dissociation of an isolated SiF2BrI molecule into SiF2Br and I⁻ upon capture of a free electron
functional: ωB97M-V//ωB97X-D3(BJ)
remark: not checked against measurements
thermochemical threshold Eth(0 K): 0.30 eV

gas-phase DI process e⁻ + C3F6 → 2e⁻ + C2F3⁺ + CF3, parent molecule: hexafluoropropene
functional: B2GP-PLYP-D3(BJ)//ωB97X-D3(BJ)
remark: this method's mean absolute error is over its lab check's limit; a ground state's spin is unsure
thermochemical threshold Eth(0 K): 14.56 eV

gas-phase dissociative ionization e⁻ + TeH(OSiMe3) → TeH + OSiMe3⁺ (rearranged) + 2 e⁻
functional: B2GP-PLYP-D3(BJ)//ωB97X-D3(BJ)
remark: not checked against measurements
thermochemical threshold Eth(0 K): 8.60 eV

dissociation of an isolated MoCl5(SH) molecule into MoCl4(SH) and Cl⁻ upon capture of a free electron
functional: ωB97M-V//ωB97X-D3(BJ)
remark: not checked against measurements; far from the other functionals
thermochemical threshold Eth(0 K): -2.79 eV

gas-phase dissociative electron attachment e⁻ + GaMe2(CH2Ph) → GaMe(CH2Ph) + CH3⁻
functional: ωB97M-V//ωB97X-D3(BJ)
remark: not checked against measurements
thermochemical threshold Eth(0 K): 3.14 eV

gas-phase DEA channel (TaF5)2 + e⁻ → TaF5⁻ + TaF5
functional: B2GP-PLYP-D3(BJ)//ωB97X-D3(BJ)
remark: not checked against measurements
thermochemical threshold Eth(0 K): 0.21 eV

the gas-phase dissociative electron attachment e⁻ + SiH2(OEt) → SiH2 + OEt⁻
functional: CCSD(T)//ωB97X-D3(BJ)
remark: not checked against measurements
thermochemical threshold Eth(0 K): 2.07 eV

gas-phase ion-pair formation e⁻ + HfCpF2 → HfCpF⁺ + F⁻ + e⁻
functional: CCSD(T)//ωB97X-D3(BJ)
remark: not checked against measurements
thermochemical threshold Eth(0 K): 9.95 eV

gas-phase DEA reaction BH3 + e⁻ → BH2⁻ + H
functional: B2GP-PLYP-D3(BJ)//ωB97X-D3(BJ)
remark: not checked against measurements; a ground state's spin is unsure
thermochemical threshold Eth(0 K): 4.26 eV

gas-phase dissociative ionization e⁻ + ScCl2(OEt) → ScCl(OEt) + Cl⁺ + 2 e⁻
functional: PBE0-D3(BJ)//ωB97X-D3(BJ)
remark: not checked against measurements
thermochemical threshold Eth(0 K): 18.17 eV

Sr atom loss on electron ionization of gas-phase Sr(O2CH) (giving rearranged O2CH⁺ + 2e⁻)
functional: PBE0-D3(BJ)//ωB97X-D3(BJ)
remark: not checked against measurements
thermochemical threshold Eth(0 K): 12.33 eV

gas-phase dissociative ionization e⁻ + Fe(C2Me2)(CO)3 → Fe(C2Me2)(CO)2 + CO⁺ + 2 e⁻, C2Me2: 2-butyne
functional: ωB97M-V//ωB97X-D3(BJ)
remark: not checked against measurements; the double hybrid and the other functionals disagree
thermochemical threshold Eth(0 K): 15.28 eV